Computed values

When a neutral Mg atom on In's site in clean InSb(110) (1.80 nm² cell) is calculated with r2SCAN+rVV10, the QTAIM charge of the Mg atom in the top atomic layer is 1.48 e, the Bader charge of the Mg atom in the second atomic layer is 1.53 e, the Bader charge of Mg in the second subsurface layer is 1.54 e, the q(Mg), Bader, 4th atomic layer is 1.54 e and the q_Bader(Mg), sixth atomic layer is 1.54 e.